| Crystal | Space group | Case | Theory | Remark | Result |
|---|---|---|---|---|---|
| monoclinic HfO<sub>2</sub> | #14 | substitutional Tc impurity at the Hf site, charge +3, atom: Hf with 7 O at 2.03 to 2.32 Å, 4.0 Å from the defect | HSE06 ΔSCF on r²SCAN geometries | such values missed their lab check, which had only other elements; the frozen core may make Hf's shifts 10 to 20% too large | Hf 4f core-level binding energy shift from the defect-free crystal 0.81 eV |
| a-HfO$_{2}$ on a-SiO$_{2}$ | - | Hf atom (bonded to 5 O at 1.96 to 2.28 Å and 2 H at 2.00 to 2.33 Å; bonded to the added H; 1.5 Å into the amorphous HfO2 from the interface) at an O vacancy with added 2 H (charge 0; 0.6 Å into the amorphous HfO2 from the interface) in a stack | HSE06 ΔSCF | atoms' shifts narrowly missed their lab check; one small model of the interface; includes a wider rearrangement of the stack; the frozen core made Hf's shifts 21% too large in test molecules | Hf 4f core-electron binding energy shift (ΔCEBE), zeroed at the interior average of the amorphous HfO$_{2}$ film without the defect -0.06 eV |
| monoclinic ZrO$_{2}$ | - | Ca-Hf pair (CaZr–HfZr), charge -2, atom: Hf with 7 O at 2.07 to 2.23 Å, part of the defect | r²SCAN ΔSCF | such values missed their lab check, which had only other elements; the frozen core may make Hf's shifts 10 to 20% too large | Hf 4f BE shift referenced to the hafnium-on-zirconium defect with charge 0 -0.34 eV; initial-state term of ΔE$_{B}$(Hf 4f) (reference: Hf on the Zr site, defect charge 0) -0.33 eV; core-hole screening contribution to the Hf 4f binding-energy shift with respect to substitutional Hf_Zr with charge 0 -0.01 eV |
| HfO$_{2}$-on-SiO$_{2}$ dielectric stack on the (110) surface of silicon | - | Hf atom (bonded to 6 O at 1.96 to 2.16 Å; 5.5 Å from the defect's centre; 1.4 Å into the amorphous HfO2 from the SiO2/HfO2 interface nearest the channel's lower face) at interstitial H (charge +1; 1.5 Å into the amorphous SiO2 from the Si/SiO2 interface at the channel's lower face) in a stack | r²SCAN ΔSCF on HSE06 geometries | atoms' shifts narrowly missed their lab check; one small model of the interface; a final state kept from drawing electrons into an empty level; the frozen core made Hf's shifts 21% too large in test molecules | Hf 4f core-electron binding energy shift (ΔCEBE), zeroed at the interior average of the amorphous HfO$_{2}$ film without the defect 0.17 eV |